DFT results

| Crystal | Symmetry | Method | Remark | Enthalpy of mixing ΔH_mix from the F4̄3m end members InSnBi and InSnSb [meV/atom] |
|---|---|---|---|---|
| In2Sn2BiSb | P-4m2 | rMS-RPBEl | - | -0.753 |
| In₄Sn₄BiSb₃ (indium tin bismuth antimonide) | P4̄3m | r2SCAN+D3(BJ) | doubtful: it includes the strain energy of another functional's geometry | -1.678 |